Calculated properties

With CCSD(T)//ωB97X-D3(BJ), we obtain for the gas-phase dissociative ionization e⁻ + FCO → CF + O⁺ + 2 e⁻ (remark: not checked against measurements) a thermodynamic threshold energy at 0 K of 20.30 eV. Calculations on the gas-phase dissociative electron attachment e⁻ + HfCl3(OH) → HfCl2(OH) + Cl⁻ with r2SCAN-D4//ωB97X-D3(BJ) (remark: not checked against measurements) yield a thermodynamic threshold energy at 0 K of 1.70 eV. With PBE0-D3(BJ)//ωB97X-D3(BJ), we obtain for the ionizing electron–NbCl4(NCO) collision producing NbCl4 + NCO⁺ + 2e in the gas phase (remark: not checked against measurements) a thermodynamic threshold energy at 0 K of 14.90 eV. With B2GP-PLYP-D3(BJ)//ωB97X-D3(BJ), we obtain for the gas-phase dissociative ionization e⁻ + Si(OH)2(OMe) → Si(OH)2 + OCH3⁺ (rearranged) + 2 e⁻ (remark: not checked against measurements) a thermodynamic threshold energy at 0 K of 10.06 eV. Calculations on the gas-phase electron-impact dissociative ionization e + GaH2Br → GaH2⁺ + Br + 2e with ωB97M-V//ωB97X-D3(BJ) (remark: not checked against measurements) yield a thermodynamic threshold energy at 0 K of 10.85 eV. With PBE0-D3(BJ)//ωB97X-D3(BJ), we obtain for the gas-phase electron-impact dissociative ionization e + TaO(OH)3 → Ta(OH)3⁺ + O + 2e (remark: not checked against measurements) a thermodynamic threshold energy at 0 K of 14.19 eV. Calculations on the gas-phase ion-pair dissociation e⁻ + MoOF4 → MoOF3⁺ + F⁻ + e⁻ with PBE0-D3(BJ)//ωB97X-D3(BJ) (remark: not checked against measurements) yield a thermodynamic threshold energy at 0 K of 10.19 eV. Calculations on the gas-phase dissociative ionization e⁻ + GaMe2Ph → GaMe2 + Ph⁺ + 2 e⁻ with r2SCAN-D4//ωB97X-D3(BJ) (remark: not checked against measurements) yield a thermodynamic threshold energy at 0 K of 11.70 eV. With ωB97M-V//ωB97X-D3(BJ), we obtain for the Co(OH) + F⁺ + 2e⁻ channel in the electron ionization of gas-phase CoF(OH) (remark: not checked against measurements; spin-contaminated) a thermodynamic threshold energy at 0 K of 22.75 eV. Calculations on the gas-phase ion-pair formation e⁻ + SnFBr2 → SnFBr⁺ + Br⁻ + e⁻ with B2GP-PLYP-D3(BJ)//ωB97X-D3(BJ) (remark: not checked against measurements) yield a thermodynamic threshold energy at 0 K of 8.12 eV. Calculations on gas-phase negative ion formation via e⁻ + InHCl → InCl + H⁻ with B2GP-PLYP-D3(BJ)//ωB97X-D3(BJ) (remark: not checked against measurements) yield a thermodynamic threshold energy at 0 K of 0.13 eV. With CCSD(T)//ωB97X-D3(BJ), we obtain for loss of a neutral Al atom on electron ionization of gaseous Al(NCO) to leave NCO⁺ and 2 free electrons (remark: not checked against measurements) a thermodynamic threshold energy at 0 K of 16.97 eV. Calculations on the gas-phase dissociative ionization e⁻ + Mn(allyl)2 → Mn(allyl)⁺ + allyl + 2 e⁻ with ωB97M-V//ωB97X-D3(BJ) (remark: not checked against measurements; a ground state's spin is unsure) yield a thermodynamic threshold energy at 0 K of 8.86 eV. With PBE0-D3(BJ)//ωB97X-D3(BJ), we obtain for the gas-phase dissociative ionization e⁻ + Ru(CO)(PMe3) → Ru(PMe3)⁺ + CO + 2 e⁻ (remark: not checked against measurements; a ground state's spin is unsure) a thermodynamic threshold energy at 0 K of 7.89 eV. With r2SCAN-D4//ωB97X-D3(BJ), we obtain for the Ge(SiH3)2⁻ + SiH3 channel of dissociative attachment to Ge(SiH3)3 in the gas phase (remark: not checked against measurements) a thermodynamic threshold energy at 0 K of 0.25 eV. With B2GP-PLYP-D3(BJ)//ωB97X-D3(BJ), we obtain for the GeHI + H⁺ + 2e⁻ channel in the electron ionization of gas-phase GeH2I (remark: not checked against measurements) a thermodynamic threshold energy at 0 K of 15.47 eV. Calculations on gas-phase negative ion formation via e⁻ + TiCl3(OH) → TiCl2(OH) + Cl⁻ with PBE0-D3(BJ)//ωB97X-D3(BJ) (remark: not checked against measurements) yield a thermodynamic threshold energy at 0 K of 0.35 eV. Calculations on the gas-phase dissociative electron attachment e⁻ + OsOCl → OsCl + O⁻ with B2GP-PLYP-D3(BJ)//ωB97X-D3(BJ) (remark: not checked against measurements) yield a thermodynamic threshold energy at 0 K of 4.88 eV. With ωB97M-V//ωB97X-D3(BJ), we obtain for the gas-phase dissociative electron attachment e⁻ + SiCl3(SH) → SiCl3⁻ + SH (remark: not checked against measurements) a thermodynamic threshold energy at 0 K of 0.84 eV. With B2GP-PLYP-D3(BJ)//ωB97X-D3(BJ), we obtain for the MoO2⁻ + NH2 channel of dissociative attachment to MoO2(NH2) in the gas phase (remark: not checked against measurements) a thermodynamic threshold energy at 0 K of 2.36 eV. Calculations on the gas-phase dissociative electron attachment e⁻ + Mo(O)Et → MoO⁻ + C2H5 with r2SCAN-D4//ωB97X-D3(BJ) (remark: not checked against measurements; a ground state's spin is unsure) yield a thermodynamic threshold energy at 0 K of 1.68 eV. With ωB97M-V//ωB97X-D3(BJ), we obtain for the electron-attachment-induced fragmentation of vapor-phase CH2I2 into CH2I⁻ and neutral I (remark: not checked against measurements) a thermodynamic threshold energy at 0 K of 0.97 eV. Calculations on the gas-phase dissociative ionization e⁻ + Si(iPr)Cl2 → Si(iPr)Cl⁺ + Cl + 2 e⁻ with r2SCAN-D4//ωB97X-D3(BJ) (remark: not checked against measurements) yield a thermodynamic threshold energy at 0 K of 11.61 eV. Calculations on the gas-phase dissociative ionization e⁻ + AlH(NHMe) → AlH⁺ + NHMe + 2 e⁻ with B2GP-PLYP-D3(BJ)//ωB97X-D3(BJ) (remark: not checked against measurements) yield a thermodynamic threshold energy at 0 K of 10.91 eV. With CCSD(T)//ωB97X-D3(BJ), we obtain for the gas-phase dissociative electron attachment e⁻ + CH2SiMe3 → CH3Si(CH)(CH3)2 + H⁻ (parent molecule: trimethylsilylmethyl radical) (remark: not checked against measurements) a thermodynamic threshold energy at 0 K of 3.64 eV. Calculations on the gas-phase dissociative electron attachment e⁻ + CH2ClI → CH2Cl⁻ + I with B2GP-PLYP-D3(BJ)//ωB97X-D3(BJ) (remark: not checked against measurements) yield a thermodynamic threshold energy at 0 K of 1.48 eV. Calculations on the gas-phase ion-pair dissociation e⁻ + MnCl(CO)2 → Mn(CO)2⁺ + Cl⁻ + e⁻ with CCSD(T)//ωB97X-D3(BJ) (remark: not checked against measurements) yield a thermodynamic threshold energy at 0 K of 7.27 eV. With PBE0-D3(BJ)//ωB97X-D3(BJ), we obtain for the GaCl2⁺ + NC4H8 + 2e⁻ channel in electron ionization of gas-phase GaCl2(NC4H8) (ligand: pyrrolidino) (remark: not checked against measurements) a thermodynamic threshold energy at 0 K of 11.11 eV. With r2SCAN-D4//ωB97X-D3(BJ), we obtain for the gas-phase dissociative electron attachment e⁻ + GeCl3(acac) → GeCl2(acac)⁻ (rearranged) + Cl (acac: acetylacetonato) (remark: not checked against measurements) a thermodynamic threshold energy at 0 K of 0.18 eV. Calculations on the gas-phase ion-pair formation e⁻ + AlMe(OH2) → Al(OH2)⁺ + CH3⁻ + e⁻ with PBE0-D3(BJ)//ωB97X-D3(BJ) (remark: not checked against measurements) yield a thermodynamic threshold energy at 0 K of 8.14 eV. With PBE0-D3(BJ)//ωB97X-D3(BJ), we obtain for the gas-phase ion-pair formation e⁻ + IrCp(N2) → IrCp⁻ + N2⁺ + e⁻ (remark: not checked against measurements) a thermodynamic threshold energy at 0 K of 16.31 eV. With CCSD(T)//ωB97X-D3(BJ), we obtain for the gas-phase ion-pair dissociation e⁻ + RuOBr4 → RuBr4⁺ + O⁻ + e⁻ (remark: not checked against measurements; some of this molecule's thresholds have a large triples correction) a thermodynamic threshold energy at 0 K of 11.15 eV.